Calculated properties

A (110)-oriented surface of Ti<sub>3</sub>InAl<sub>2</sub> [P4/mmm] (d<sub>slab</sub> = 8.1 Å) was studied in r²SCAN, where its mean distance to the closest neighbouring atom equals 2.800 Å, its film thickness t from the outermost nuclear positions equals 6.610 Å and its minimum distance between any two atoms equals 2.739 Å.

A tin substitutional on aluminum (site 4 of 4) in Sc<sub>3</sub>InAl<sub>4</sub>N<sub>8</sub> [Cm] (1 of 8 replaced) was studied in optB88-vdW (remark: doubtful: it includes the strain energy of another functional's geometry), where its substitution energy E<sub>sub</sub> equals 4.28 eV.

A neutral missing uranium atom in UGa<sub>3</sub> [Pm-3m] (32-atom supercell, U-rich conditions) was studied in r²SCAN (remark: doubtful: it includes the strain energy of another functional's geometry), where its energy of formation equals 2.90 eV.

Within PBEsol+DMFT, a neutral native chlorine interstitial in MnNiCl<sub>6</sub> [P-31m] (24-site supercell) is found to have a maximum long-time d-shell magnetic moment in the paramagnetic phase of 4.029 μ_B and a largest instantaneous d-shell moment m<sub>inst</sub> of 4.120 μ_B.

The (100) surface of Rh2In2Sn [P4/mbm] (10.6 Å film) was studied in GGA-PBEsol, where its work function Φ equals 4.43 eV.

A (100)-oriented surface of InAl<sub>4</sub>P<sub>5</sub> [I-4] (d<sub>slab</sub> = 4.4 Å) was studied in GGA-PBEsol, where its EA equals 4.92 eV.

A (0001)-oriented surface of Fe<sub>3</sub>As [P6<sub>3</sub>/mmc] (d<sub>slab</sub> = 4.2 Å) was studied in HSE03, where its average DOS within approximately ±0.2 eV of the Fermi level equals 0.478 states/eV per atom, its spin polarisation near the Fermi level equals -24.42 % and its maximum local spin moment equals 3.258 μ_B.

Within r²SCAN, an antimony substitutional on cadmium (site 2 of 2) in Mg<sub>3</sub>Cd<sub>3</sub>Zn<sub>2</sub>Se<sub>8</sub> [P-4] (1 of 6 replaced) is found to have a unit-cell parameter a of 6.062 Å, a c lattice constant of 11.65 Å, an average distance from the impurity site to the 4 nearest atoms of 2.825 Å and a ΔV<sub>atom</sub>/V<sub>atom</sub> of 1.871 %.

Within GGA-PBEsol, Ti4MnFe2Pd [P4/mmm] is found to have a calculated bandgap of 0.00 eV.

Within HSE, a cadmium substitutional on aluminum in Al<sub>2</sub>C [P-3m1] (1 of 18 replaced) is found to have an average DOS within approximately ±0.4 eV of the Fermi level of 0.142 states/eV per atom.

Within r2SCAN+SOC, a neutral Si-on-Mo antisite in MoSi [P4/nmm] (32-atom cell, Mo-rich) is found to have an energy of formation of 3.14 eV.

Within GGA-PBEsol, a fluorine substitutional on oxygen in Ba<sub>2</sub>RuFeO<sub>6</sub> [Fm-3m] (1 of 24 replaced) (remark: not the ground state; doubtful: the cells may be in different spin or electronic states, so their differences needn't come from the stated change) is found to have a net spin magnetic moment per cell of 23.74 μ_B.

Within HSE, a (10-10)-oriented surface of PtAl<sub>4</sub>Si [R-3m] (d<sub>slab</sub> = 3.7 Å) is found to have a work function Φ of 4.60 eV.

KSrBr<sub>3</sub> [Cmcm] was studied in revTPSS, where its calculated largest E<sub>g</sub> near the Fermi energy equals 4.714 eV and its calculated gap between the highest occupied and lowest unoccupied levels equals 4.714 eV.

Within optB86b-vdW, a gold substitutional on tin in K2NiF4-type Ba<sub>2</sub>SnO<sub>4</sub> (1 of 5 replaced) is found to have a net spin magnetic moment per cell of 1 μ_B and a maximum local spin moment of 0.369 μ_B.

A bismuth substitutional on sulfur (site 1 of 4) in RbSbS<sub>2</sub> [P-1] (1 of 16 replaced) was studied in r2SCAN50, where its calculated largest E<sub>g</sub> near the Fermi energy equals 3.094 eV, its calculated gap between the highest occupied and lowest unoccupied levels equals 3.094 eV, its net spin magnetic moment per cell equals 1 μ_B and its maximum local spin moment equals 0.491 μ_B.

Nb<sub>2</sub>V<sub>2</sub>S<sub>5</sub>Te<sub>3</sub> [Pm] was studied in r2SCAN+D3(BJ), where its heat of formation equals -0.90 eV atom⁻¹.

Within HISS+SOC, a (010) film of LaYIrGa (approximately 10 Å thick, indexed in the ordered unit cell, with Sn on the outermost Ga sites) is found to have an average DOS within approximately ±0.2 eV of the Fermi level of 0.498 states/eV per atom.

Within MGGAC, Ag<sub>4</sub>SiGeTe<sub>6</sub> [Cm] (remark: doubtful) is found to have a m<sub>h</sub>* (harmonic average over directions) of 0.635 m_e.

Within r²SCAN, a (001) film of NiGaO<sub>3</sub> (approximately 9 Å in thickness, {0001}-oriented in the parent hexagonal frame, scandium in place of the outermost gallium) is found to have a net magnetic moment μ of 0.20 μB/atom.

YMnFeSi<sub>2</sub> [I-4m2] was studied in r²SCAN, where its net magnetic moment μ equals 0.57 μB/atom.

Within r²SCAN, P substituting for Se (site 3 of 4) in a sheet of PtSSe (1 in 12) is found to have a work function Φ of 5.66 eV.

A chromium substitutional on titanium (6-fold site) in eta-carbide-type Ti<sub>4</sub>Cu<sub>2</sub>O (1 of 16 replaced) was studied in PBEsol+DMFT, where its maximum long-time d-shell magnetic moment in the paramagnetic phase equals 2.068 μ_B and its largest instantaneous d-shell moment m<sub>inst</sub> equals 2.955 μ_B.

A cadmium substitutional on indium (site 1 of 2) in InGaPAs [P2] (1 of 6 replaced) was studied in r²SCAN, where its calculated largest E<sub>g</sub> near the Fermi energy equals 0.750 eV and its calculated gap between the highest occupied and lowest unoccupied levels equals 0.000 eV.